{"formula": "elementary step CF* -> C* + F* on the Ir(211) surface", "xc": "harmonic transition-state theory on rev-vdW-DF2", "remark": "this method missed its lab check on barriers", "log10 of the forward rate coefficient in s⁻¹ at 200 °C": 2.5, "log10 of the forward rate coefficient in s⁻¹ at 300 °C": 4.4, "log10 of the forward rate coefficient in s⁻¹ at 400 °C": 5.7, "log10 of the reverse reaction rate per site in s⁻¹ at unit coverages and 300 °C": 2.6}
{"formula": "C2H5(ads) → CH3(ads) + CH2(ads) on mixed-terminated (Al/Ni) NiAl(110)", "xc": "harmonic transition-state theory on r2SCAN+rVV10//rev-vdW-DF2", "remark": "the same calculation in rev-vdW-DF2 missed its lab check on barriers", "log10 of the forward rate coefficient in s⁻¹ at 200 °C": -0.5, "log10 of the forward rate coefficient in s⁻¹ at 300 °C": 1.7, "log10 of the forward rate coefficient in s⁻¹ at 400 °C": 3.3, "log10 of the reverse reaction rate per site in s⁻¹ at unit coverages and 300 °C": 5.0}
{"formula": "dissociation step *CH3CHC(O)CHCCHCHC → *CH3CHC(O)CHC + *CHCHC on the (0001) facet of Ru", "xc": "harmonic transition-state theory on r2SCAN+rVV10//rev-vdW-DF2", "remark": "the same calculation in rev-vdW-DF2 missed its lab check on barriers", "log10 of the forward rate coefficient in s⁻¹ at 200 °C": 1.9, "log10 of the forward rate coefficient in s⁻¹ at 300 °C": 3.9, "log10 of the forward rate coefficient in s⁻¹ at 400 °C": 5.3, "log10 of the reverse reaction rate per site in s⁻¹ at unit coverages and 300 °C": 4.5}
{"formula": "splitting of an adsorbed O2 molecule into 2 O adatoms on Pt(111)", "xc": "harmonic transition-state theory on optB88-vdW//rev-vdW-DF2", "remark": "the same calculation in rev-vdW-DF2 missed its lab check on barriers", "log10 of the forward rate coefficient in s⁻¹ at 200 °C": 9.9, "log10 of the forward rate coefficient in s⁻¹ at 300 °C": 10.5, "log10 of the forward rate coefficient in s⁻¹ at 400 °C": 10.9, "log10 of the reverse reaction rate per site in s⁻¹ at unit coverages and 300 °C": -5.2, "log10 of the reactive sticking probability at 300 °C": -0.1}
{"formula": "reaction Ti(CH3)* → Ti* + CH3* on Si-terminated C54-TiSi2(111)", "xc": "harmonic transition-state theory on RPBE//rev-vdW-DF2", "log10 of the forward rate coefficient in s⁻¹ at 200 °C": 7.3, "log10 of the forward rate coefficient in s⁻¹ at 300 °C": 8.0, "log10 of the forward rate coefficient in s⁻¹ at 400 °C": 8.5, "log10 of the reverse reaction rate per site in s⁻¹ at unit coverages and 300 °C": 12.1}
{"formula": "adsorbed SiCl + adsorbed H → adsorbed HCl + adsorbed Si over Rh(111)", "xc": "harmonic transition-state theory on RPBE//rev-vdW-DF2", "remark": "only an estimate, as no saddle converged", "log10 of the forward rate constant in s⁻¹ at 200 °C, per site at unit coverages": -4.5, "log10 of the forward rate constant in s⁻¹ at 300 °C, per site at unit coverages": -1.1, "log10 of the forward rate constant in s⁻¹ at 400 °C, per site at unit coverages": 1.2, "log10 of the reverse reaction rate per site in s⁻¹ at unit coverages and 300 °C": 13.1}
{"formula": "*CH3CCH2 + *O → *CH3CCH + *OH on Mo(110)", "xc": "harmonic transition-state theory on optB88-vdW//rev-vdW-DF2", "remark": "the same calculation in rev-vdW-DF2 missed its lab check on barriers; a lower path, on which other bonds change too, may exist", "log10 of the forward rate constant in s⁻¹ at 200 °C, per site at unit coverages": 0.3, "log10 of the forward rate constant in s⁻¹ at 300 °C, per site at unit coverages": 2.6, "log10 of the forward rate constant in s⁻¹ at 400 °C, per site at unit coverages": 4.3, "log10 of the reverse reaction rate per site in s⁻¹ at unit coverages and 300 °C": 2.3}
{"formula": "elementary step Al(CH3)Br* + * → AlBr* + CH3* on Al-terminated Al3Ti(110)", "xc": "harmonic transition-state theory on rev-vdW-DF2", "remark": "this method missed its lab check on barriers", "log10 of the forward rate coefficient in s⁻¹ at 200 °C": 7.5, "log10 of the forward rate coefficient in s⁻¹ at 300 °C": 8.3, "log10 of the forward rate coefficient in s⁻¹ at 400 °C": 8.9, "log10 of the reverse reaction rate per site in s⁻¹ at unit coverages and 300 °C": 12.3}